DFT results

Task: estimate the optB88-vdW result for Ge2H4O2SSe in Pc, monoclinic (under 2 GPa pressure).
Answer: effective mass of electrons 0.66 mₑ

Task: estimate the DFT-LDA result for vanadium diselenide (VSe2) in P-3m1, trigonal (ferromagnetic order).
Answer: D(E) averaged from about 0.4 eV below to about 0.4 eV above EF 0.651 states/eV per atom and maximum spin magnetic moment on a single atom 0.000 μ_B

Task: estimate the SevenNet-l3i5 (machine-learned potential) result for Nb5MoCo4 in P4/mmm.
Answer: lowest optical phonon frequency at Γ (imaginary shown as negative) 35.20 cm-1

Q: What does HSE give for 4H-silver (+2% strain applied along the [11-20] axis)?
A: The theoretical E_gap is 0.00 eV.
In the lab, unstrained Ag (Fm-3m) shows a band gap of 0 eV (a metal, no gap).

Q: What does PET-OMAD-S (machine-learned potential) give for Ti2MoGe2Si4 in C222, orthorhombic (ε_biax = +0.75% in the (100) plane)?
A: The volume is 14.3 Å³ per atom.

Task: estimate the PBEsol+DMFT result for IrRhGe4 in P4/mmm, tetragonal.
Answer: maximum dynamically screened moment of a d shell in the paramagnetic state 0.012 μ_B, largest instantaneous d-electron local moment 1.147 μ_B and quasiparticle mass renormalisation 1.012

Task: estimate the PET-OMat-S (machine-learned potential) result for VRu2WN4 in P3m1.
Answer: ΔEf -0.05 eV/atom

Q: What does rVV10 give for F in Cmce (at 4 GPa)?
A: The volume is 11.1 Å³ per atom.

Q: What does evGW0@r2SCAN give for Pb3ZnSSe3 in Amm2, orthorhombic (under 0.5 GPa pressure)?
A: The theoretical direct gap Eg,dir is 0.921 eV.

Q: What does N12 give for Lu2CuO4 in I4/mmm (on the lattice of Gd2CuO4)?
A: The D(E) averaged from about 0.2 eV below to about 0.2 eV above EF is 0.103 states/eV per atom.

Task: estimate the PBE0 result for RbPbBi in P63mc, hexagonal (ε_biax = +1% in the (11-20) plane).
Answer: theoretical direct gap Eg,dir 1.069 eV

Task: estimate the GGA-PBEsol result for V2Cr2Al5 in Immm, orthorhombic.
Answer: lattice parameter along the a axis 3.694 Å, b-axis length 8.112 Å, lattice constant c 8.275 Å, density 4.564 g cm⁻³, ⟨dNN⟩ 2.584 Å and minimum distance from V to its nearest neighbors 2.431 Å

Q: What does r²SCAN give for Nb2SbO7F in Cmmm, orthorhombic?
A: The mh* (harmonic average over directions) is 2.205 mₑ.

Q: What does HSE give for molybdenum mononitride (MoN) in P63/mmc, hexagonal?
A: The D(E) averaged from about 0.2 eV below to about 0.2 eV above EF is 0.275 states/eV per atom.

Task: estimate the r2SCAN+D3(BJ) result for C4H5BrClN3 in P-1.
Answer: distance from Br to its farthest first-shell neighbor 1.881 Å

Task: estimate the GGA-PBEsol result for Zr2WTi2C5 in R-3m, rhombohedral (R-3m ordering, 0% unlike pairs).
Answer: D(E) averaged from about 0.4 eV below to about 0.4 eV above EF 0.249 states/eV per atom

Q: What does PBEsol+D3(BJ) give for Rb4Mg2SnSi in Amm2, orthorhombic?
A: The theoretical direct gap Eg,dir is 0.398 eV.

Q: What does GGA-PBEsol give for Nd2Ni4AlSi3 in P-4m2, tetragonal?
A: The density is 6.894 g cm⁻³, the ⟨dNN⟩ is 2.478 Å, the lattice parameter along the a axis is 3.968 Å, the lattice constant c is 9.705 Å and the mean distance between the neodymium site and the 16 closest atoms is 3.086 Å.

Task: estimate the r2SCAN+D3(BJ) result for Ti3NbW2Ag2 in Pmm2, orthorhombic (under 3 GPa pressure).
Answer: theoretical E_gap 0.00 eV

Q: What does r²SCAN give for Hf6PtSn in P-3, trigonal?
A: The ΔEf is -0.44 eV/atom.

Task: estimate the r²SCAN result for Cr3Fe in Cmcm, orthorhombic (ε_biax = -0.8% in the (001) plane).
Answer: magnetic moment 0.56 μ_B/atom

Q: What does r²SCAN give for TiPbC2 in P3m1, trigonal (remark: doubtful: it includes the strain energy of another functional's geometry)?
A: The ΔEf is 0.54 eV/atom.

Task: estimate the r²SCAN result for Os2Sb2TeS in P-1, triclinic (-1.2% strain applied along the [010] axis).
Answer: distance from Os to its farthest first-shell neighbor 2.898 Å and average Poisson strain 0.267 %

Q: What does r²SCAN give for Ru2CuAl6 in Immm, orthorhombic?
A: The density is 4.796 g cm⁻³, the ⟨dNN⟩ is 2.501 Å, the lattice parameter along the a axis is 4.118 Å, the b-axis length is 5.857 Å, the lattice constant c is 12.28 Å and the mean distance between the ruthenium site and the 8 closest atoms is 2.516 Å.

Task: estimate the HSE result for NaGaCr2O8 in C2/m, monoclinic.
Answer: volume 13.5 Å³ per atom

Task: estimate the r²SCAN result for yttrium dicarbide (YC2) in C2/c, monoclinic.
Answer: Debye temperature from elastic wave velocities 443.5 K

Q: What does GGA-PBEsol give for BaZrP2 in P4/nmm?
A: The D(E) averaged from about 0.2 eV below to about 0.2 eV above EF is 0.090 states/eV per atom.

Q: What does MACE-MPA-0+D3(BJ) (machine-learned potential) give for CaAl2SnO6 in P-3m1, trigonal (remark: without LO-TO splitting)?
A: The maximum zone-center phonon frequency (no LO-TO splitting) is 871 cm-1.

Task: estimate the r²SCAN result for Al7P6Sb in Cm (+0.75% uniaxial strain along [010]).
Answer: lattice parameter along the a axis 13.04 Å, b-axis length 3.968 Å, lattice constant c 11.77 Å, density 2.719 g cm⁻³, ⟨dNN⟩ 2.387 Å and minimum distance from P to its nearest neighbors 2.355 Å

Q: What does r²SCAN give for IrPt5 in C2/m (at 16 GPa)?
A: The incompressibility is 371 GPa.

Task: estimate the GGA-PBEsol result for SnTiO3 in I4/m.
Answer: volume 14.1 Å³ per atom

Task: estimate the PET-OMat-S (machine-learned potential) result for In2SnGeS4 in P2/m, monoclinic.
Answer: volume 22.8 Å³ per atom